Simulation summary

| formula | symmetry | method | remark | excess enthalpy over a mechanical mixture of P4/mmm ScPt5Sb and P4/mmm ScPt5As [meV/atom] |
|---|---|---|---|---|
| Sc2Pt10SbAs | I4/mmm | MS2 | doubtful: it includes the strain energy of another functional's geometry | 14.44 |